When selenium-site antimony (site 2 of 3) in ordered HgS0.5Se0.5 (P3m1, trigonal) (1 in 9) is calculated with PET-OMat-S (machine-learned potential), the energy of substitution is 1.2 eV.
We ran PET-OMat-S (machine-learned potential) on ordered In0.5Al0.5N(100) surface (Pna21, orthorhombic) (14.3 Å film) and found that its surface energy is 1.6 J/m^2.